DFT (r2SCAN) predicts that a Ga atom (bonded to 4 O; 3.09 Å from the defect) at an O vacancy holding one H (charge -1; as H on metal; the missing O was bonded to 2 In and 1 Zn; nearest metals In at 1.8 Å, In at 1.9 Å, Zn at 2.2 Å, Ga at 3.3 Å and Zn at 3.5 Å) in InGaZnO₄ quenched into the amorphous state at 3 K ps⁻¹ (remark: not checked against measurements; a learned potential made the glass; it may ionize in a larger cell; metals trap two of the electrons, and in HSE06 such forms are almost never as stable as charge +1; without the cell's charged background, about 0.2 eV higher per unit of positive charge; with the core hole its sign may differ) has an initial-state Ga 1s core-level binding energy shift relative to the Ga average in the defect-free film of -0.19 eV and a change in the atom's initial-state Ga 1s binding energy on introducing the defect of -0.07 eV.

DFT (r2SCAN) predicts that a Ga atom (bonded to 5 O; 3.76 Å from the defect) at an O vacancy (charge 0; the missing O was bonded to 2 In and 2 Ga; nearest metals In at 1.8 Å, Ga at 1.8 Å, In at 2.1 Å, Ga at 2.3 Å and Ga at 3.7 Å) in amorphous In-Ga mixed oxide with a molar In-to-Ga ratio of 2:1 (remark: not checked against measurements; a learned potential made the glass; with the core hole its sign may differ) has an initial-state Ga 1s core-level binding energy shift relative to the Ga average in the defect-free film of 0.33 eV and a change in the atom's initial-state Ga 1s binding energy on introducing the defect of -0.15 eV.

DFT (r2SCAN) predicts that a Ga atom (neighbours O at 1.81, 1.85 and 1.87 Å; H at 1.59 Å; nearest metal In at 3.35 Å; 1.59 Å from the defect) at an O vacancy holding one H (charge -1; as H on metal; the missing O was bonded to 3 Ga; nearest metals Ga at 1.6 Å, Ga at 2.1 Å, Ga at 2.9 Å, In at 3.1 Å and In at 3.4 Å) in amorphous In-Ga mixed oxide with a molar In-to-Ga ratio of 1:2 (remark: not checked against measurements; a learned potential made the glass; metals trap two of the electrons, and in HSE06 such forms are almost never as stable as charge +1; includes a lasting rearrangement of the glass; without the cell's charged background, about 0.2 eV higher per unit of positive charge; with the core hole its sign may differ) has an initial-state Ga 1s core-level binding energy shift relative to the Ga average in the defect-free film of 0.01 eV and a change in the atom's initial-state Ga 1s binding energy on introducing the defect of 0.20 eV.

DFT (r2SCAN) predicts that a Ga atom (bonded to 4 O; 3.46 Å from the defect) at an O vacancy with one H 2.9 Å away (charge -1; as H on metal; the missing O was bonded to 4 Ga; the metals nearest to the vacant site are Ga at 1.4 Å, Ga at 1.5 Å, Ga at 2.4 Å, Ga at 3.5 Å and Ga at 3.8 Å) in amorphous In-Ga oxide (In:Ga = 1:5) (remark: not checked against measurements; a learned potential made the glass; metals trap two of the electrons, and in HSE06 such forms are almost never as stable as charge +1; without the cell's charged background, about 0.2 eV higher per unit of positive charge; with the core hole its sign may differ) has an initial-state Ga 1s core-level binding energy shift relative to the Ga average in the defect-free film of 0.05 eV and a change in the atom's initial-state Ga 1s binding energy on introducing the defect of -0.14 eV.

DFT (r2SCAN) predicts that a Ga atom (bonded to 4 O; 2.50 Å from the defect) at an O vacancy holding two H (charge 0; as two H on metals; the missing O was bonded to 3 Ga; nearest metals Ga at 1.7 Å, Ga at 1.9 Å, Ga at 2.0 Å, Ga at 3.2 Å and Zn at 3.2 Å) in amorphous Ga-Zn mixed oxide with a molar Ga-to-Zn ratio of 5:1 (remark: not checked against measurements; a learned potential made the glass; includes a lasting rearrangement of the glass; with the core hole its sign may differ) has an initial-state Ga 1s core-level binding energy shift relative to the Ga average in the defect-free film of -0.07 eV and a change in the atom's initial-state Ga 1s binding energy on introducing the defect of -0.30 eV.

DFT (r2SCAN) predicts that a Ga atom (bonded to 4 O; 3.61 Å from the defect) at an O vacancy holding one H (charge -1; as H on metal; the missing O was bonded to 2 Ga and 2 Zn; nearest metals Ga at 1.8 Å, Zn at 2.1 Å, Zn at 2.1 Å, Ga at 2.4 Å and Ga at 3.3 Å) in amorphous Ga-Zn mixed oxide with a molar Ga-to-Zn ratio of 2:1 (remark: not checked against measurements; a learned potential made the glass; metals trap two of the electrons; includes a lasting rearrangement of the glass; without the cell's charged background, about 0.2 eV higher per unit of positive charge; with the core hole its sign may differ) has an initial-state Ga 1s core-level binding energy shift relative to the Ga average in the defect-free film of 0.07 eV and a change in the atom's initial-state Ga 1s binding energy on introducing the defect of -0.06 eV.

DFT (r2SCAN) gives a Ga atom (neighbours O at 1.85, 1.86, 1.93 and 1.94 Å; H at 1.87 Å; nearest metal Zn at 2.86 Å; 1.87 Å from the defect) at interstitial H (charge -1; as H on metal; nearest metals Ga at 1.9 Å, In at 1.9 Å, Ga at 3.0 Å, Ga at 3.2 Å and Ga at 3.3 Å) in amorphous In-Ga-Zn-O (In:Ga:Zn = 2:3:1) (remark: not checked against measurements; a learned potential made the glass; usually not the lowest form at this charge; without the cell's charged background, about 0.2 eV higher per unit of positive charge; with the core hole its sign may differ) an initial-state Ga 1s core-level binding energy shift relative to the Ga average in the defect-free film of 0.06 eV and a change in the atom's initial-state Ga 1s binding energy on introducing the defect of -0.30 eV.

DFT (r2SCAN) predicts that a Ga atom (bonded to 4 O; 3.73 Å from the defect) at interstitial H (charge +1; as a hydroxyl; nearest metals In at 2.5 Å, Ga at 2.6 Å, In at 2.7 Å, In at 2.7 Å and In at 2.7 Å) in amorphous In-Ga-Zn-O (In:Ga:Zn = 3:1:1) (remark: not checked against measurements; a learned potential made the glass; without the cell's charged background, about 0.2 eV higher per unit of positive charge; with the core hole its sign may differ) has an initial-state Ga 1s core-level binding energy shift relative to the Ga average in the defect-free film of 0.01 eV and a change in the atom's initial-state Ga 1s binding energy on introducing the defect of -0.01 eV.

DFT (r2SCAN) predicts that a Ga atom (bonded to 5 O; 2.84 Å from the defect) at interstitial H (charge -1; as a hydroxyl; nearest metals Ga at 2.5 Å, Ga at 2.5 Å, Ga at 2.8 Å, Ga at 2.9 Å and Ga at 3.1 Å) in Ga₂O₃ (amorphous) (remark: not checked against measurements; a learned potential made the glass; metals trap two of the electrons; without the cell's charged background, about 0.2 eV higher per unit of positive charge; with the core hole its sign may differ) has an initial-state Ga 1s core-level binding energy shift relative to the Ga average in the defect-free film of -0.52 eV and a change in the atom's initial-state Ga 1s binding energy on introducing the defect of -0.10 eV.

DFT (r2SCAN) predicts that a Ga atom (bonded to 4 O; 3.80 Å from the defect) at an O vacancy holding one H (charge +1; as H on metal; the missing O was bonded to 1 Ga and 2 Zn; nearest metals Zn at 1.7 Å, Zn at 1.8 Å, Ga at 2.9 Å, Zn at 3.0 Å and Zn at 3.5 Å) in amorphous Ga-Zn mixed oxide with a molar Ga-to-Zn ratio of 1:5 (remark: not checked against measurements; a learned potential made the glass; without the cell's charged background, about 0.2 eV higher per unit of positive charge; with the core hole its sign may differ) has an initial-state Ga 1s core-level binding energy shift relative to the Ga average in the defect-free film of 0.38 eV and a change in the atom's initial-state Ga 1s binding energy on introducing the defect of 0.28 eV.

DFT (r2SCAN) gives a Ga atom (bonded to 4 O; 2.74 Å from the defect) at interstitial H (charge -1; as a hydroxyl; nearest metals Zn at 2.5 Å, Zn at 2.6 Å, Ga at 2.7 Å, In at 2.9 Å and Zn at 3.0 Å) in amorphous In-Ga-Zn oxide (In:Ga:Zn = 1:1:2) (remark: not checked against measurements; a learned potential made the glass; metals trap two of the electrons, and in HSE06 such forms are almost never as stable as charge +1; includes a lasting rearrangement of the glass; without the cell's charged background, about 0.2 eV higher per unit of positive charge; with the core hole its sign may differ) an initial-state Ga 1s core-level binding energy shift relative to the Ga average in the defect-free film of 0.01 eV and a change in the atom's initial-state Ga 1s binding energy on introducing the defect of 0.12 eV.

DFT (r2SCAN) predicts that a Ga atom (bonded to 4 O; 3.06 Å from the defect) at an O vacancy holding two H (charge 0; as two H on metals; the missing O was bonded to 1 In, 1 Ga and 1 Zn; nearest metals Zn at 1.8 Å, Ga at 2.1 Å, In at 2.6 Å, Ga at 3.1 Å and Ga at 3.2 Å) in amorphous In-Ga-Zn oxide (In:Ga:Zn = 1:2:1) (remark: not checked against measurements; a learned potential made the glass; with the core hole its sign may differ) has an initial-state Ga 1s core-level binding energy shift relative to the Ga average in the defect-free film of -0.19 eV and a change in the atom's initial-state Ga 1s binding energy on introducing the defect of -0.01 eV.

DFT (r2SCAN) predicts that a Ga atom (neighbours O at 1.79, 1.83, 1.89 and 1.99 Å; nearest metal Zn at 2.76 Å; 2.69 Å from the defect) at an O vacancy (charge +2; the missing O was bonded to 2 Ga and 1 Zn; nearest metals Ga at 1.8 Å, Zn at 2.5 Å, Ga at 2.6 Å, Ga at 2.7 Å and Ga at 3.4 Å) in amorphous Ga-Zn mixed oxide with a molar Ga-to-Zn ratio of 1:1 (remark: not checked against measurements; a learned potential made the glass; includes a lasting rearrangement of the glass; without the cell's charged background, about 0.2 eV higher per unit of positive charge; with the core hole its sign may differ) has an initial-state Ga 1s core-level binding energy shift relative to the Ga average in the defect-free film of 1.02 eV and a change in the atom's initial-state Ga 1s binding energy on introducing the defect of 0.96 eV.

DFT (r2SCAN) gives a Ga atom (bonded to 4 O; 3.74 Å from the defect) at interstitial H (charge -1; as H on metal; nearest metals Zn at 1.7 Å, Zn at 1.7 Å, In at 3.2 Å, In at 3.2 Å and Zn at 3.5 Å) in amorphous In-Ga-Zn-O (In:Ga:Zn = 2:1:2) (remark: not checked against measurements; a learned potential made the glass; usually not the lowest form at this charge; without the cell's charged background, about 0.2 eV higher per unit of positive charge; with the core hole its sign may differ) an initial-state Ga 1s core-level binding energy shift relative to the Ga average in the defect-free film of 0.17 eV and a change in the atom's initial-state Ga 1s binding energy on introducing the defect of 0.04 eV.

DFT (r2SCAN) predicts that a Ga atom (bonded to 4 O; 3.97 Å from the defect) at an O vacancy (charge +2; the missing O was bonded to 2 Ga and 1 Zn; nearest metals Zn at 2.0 Å, Ga at 2.4 Å, Ga at 3.0 Å, Zn at 3.5 Å and In at 3.6 Å) in amorphous In-Ga-Zn oxide (In:Ga:Zn = 1:4:1) (remark: not checked against measurements; a learned potential made the glass; without the cell's charged background, about 0.2 eV higher per unit of positive charge; with the core hole its sign may differ) has an initial-state Ga 1s core-level binding energy shift relative to the Ga average in the defect-free film of 0.37 eV and a change in the atom's initial-state Ga 1s binding energy on introducing the defect of 0.05 eV.

DFT (r2SCAN) gives a Ga atom (bonded to 5 O; 3.81 Å from the defect) at an O vacancy holding one H (charge -1; as H on metal; the missing O was bonded to 2 In, 1 Ga and 1 Zn; nearest metals Zn at 1.8 Å, Ga at 2.0 Å, In at 2.2 Å, In at 2.6 Å and In at 3.3 Å) in amorphous In-Ga-Zn-O (In:Ga:Zn = 3:2:1) (remark: not checked against measurements; a learned potential made the glass; it may ionize in a larger cell; metals trap two of the electrons, and in HSE06 such forms are almost never as stable as charge +1; includes a lasting rearrangement of the glass; without the cell's charged background, about 0.2 eV higher per unit of positive charge; with the core hole its sign may differ) an initial-state Ga 1s core-level binding energy shift relative to the Ga average in the defect-free film of -0.13 eV and a change in the atom's initial-state Ga 1s binding energy on introducing the defect of -0.09 eV.